When NaBiGe₂Cl₈ (P1̄, no. 2) is calculated with r2SCAN+rVV10, the electron density of states mass is 1.9 m_e, the effective density of conduction states at 300 K is 6.5e+19 per cm³, the distance to the next conduction band is 0.16 eV, the hole mass is 1.2 m_e, the hole density of states mass is 1.4 m_e and the effective density of valence states at 300 K is 4e+19 per cm³.